Computed values

Task: estimate the HSE06 on r²SCAN+rVV10 geometries result for zinc blende AlN with Zn on 4.17% of the cation sites and O on 4.17% of the anion sites (stress-free, one quasi-random Al46Zn2N46O2 cell) (remark: not checked against measurements).
Answer: ΔEv relative to wurtzite (anion alignment) 0.00 eV and ΔCBM vs. wurtzite, anion alignment -0.96 eV

Task: estimate the HSE06 on r²SCAN+rVV10 geometries result for ZnO in the flat-layer P6_3/mmc-type hexagonal structure (planarity imposed), with Li on 4.17% and Y on 4.17% of cation sites (fully relaxed, single Zn44Li2Y2O48 SQS) (remark: not checked against measurements).
Answer: ΔEv relative to wurtzite (anion alignment) 0.00 eV and ΔCBM vs. wurtzite, anion alignment 0.03 eV

Q: What does HSE06 on r²SCAN+rVV10 geometries give for layered hexagonal (held flat) AlN with Be on 16.7% of the cation sites and Zr on 16.7% of the cation sites (stress-free, one quasi-random Al32Be8Zr8N48 cell) (remark: not checked against measurements)?
A: The ΔEv relative to wurtzite (anion alignment) is 1.17 eV and the ΔCBM vs. wurtzite, anion alignment is -0.64 eV.

Q: What does HSE06 on r²SCAN+rVV10 geometries give for layered hexagonal (held flat) AlN with Sr on 12.5% of the cation sites and Sn on 12.5% of the cation sites (stress-free, one quasi-random Al36Sr6Sn6N48 cell) (remark: not checked against measurements)?
A: The ΔEv relative to wurtzite (anion alignment) is -0.36 eV and the ΔCBM vs. wurtzite, anion alignment is 0.31 eV.

Task: estimate the HSE06 on r²SCAN+rVV10 geometries result for rock salt AlN with C on 4.17% of the anion sites and O on 4.17% of the anion sites (σ = 0, Al48C2N44O2 supercell) (remark: not checked against measurements).
Answer: ΔEv relative to wurtzite (anion alignment) 0.44 eV and ΔCBM vs. wurtzite, anion alignment 1.34 eV

Q: What does HSE06 on r²SCAN+rVV10 geometries give for rock salt ZnO with S on 8.33% of the anion sites (stress-free, Zn48O44S4 cell) (remark: not checked against measurements)?
A: The ΔEv relative to wurtzite (anion alignment) is 0.44 eV and the ΔCBM vs. wurtzite, anion alignment is 0.19 eV.

Task: estimate the HSE06 on r²SCAN+rVV10 geometries result for zinc blende ZnO with Sn on 4.17% of the cation sites and compensating vacancies on 4.17% of the cation sites (stress-free, one quasi-random Zn44Sn2O48 cell) (remark: not checked against measurements).
Answer: ΔEv relative to wurtzite (anion alignment) 0.14 eV and ΔCBM vs. wurtzite, anion alignment -0.13 eV

Task: estimate the HSE06 on r²SCAN+rVV10 geometries result for Zn-doped layered hexagonal BeO (16.7% of cation sites, layers held flat) (fully relaxed, single Be40Zn8O48 SQS) (remark: not checked against measurements).
Answer: ΔEv relative to wurtzite (anion alignment) 0.07 eV and ΔCBM vs. wurtzite, anion alignment -0.70 eV